Computed values

Task: estimate the rev-vdW-DF2 result for Ru(CH3C(CH2)CH3)Cl(CO)3(ad) → RuCl(CO)3(ad) + CH3C(CH2)CH3(ad) on RuAl(110) (Al/Ru termination) (remark: the barrier may be far too high, as the path may not begin at the reactant's lowest pose).
Answer: ruthenium-carbon distance in the activated complex (bond being broken) 3.00 angstrom, ν_imag of the transition state (magnitude, slab frozen) 35 cm^-1, total net Bader charge of the adsorbed species in the TS geometry -1.72 e and zero-point energy correction to the forward activation energy -0.05 eV

Q: What does rev-vdW-DF2 give for the reaction Ru(tmm)(CO)3* → Ru(tmm)(CO)2* + CO* on Ru(10-15) precovered with 8.9 O per nm² (1.69 nm² cell, tmm: trimethylenemethane) (remark: the layer has a lower arrangement that the search missed; the barrier may be far too high, as the path may not begin at the reactant's lowest pose; the layer rearranges into a higher form than its reference, and a lower one may exist; the search may have missed a lower arrangement of the layer)?
A: The ruthenium-carbon distance in the activated complex (bond being broken) is 2.54 angstrom, the ν_imag of the transition state (magnitude, slab frozen) is 113 cm^-1, the total net Bader charge of the adsorbed species in the TS geometry is -0.47 e and the zero-point energy correction to the forward activation energy is -0.01 eV.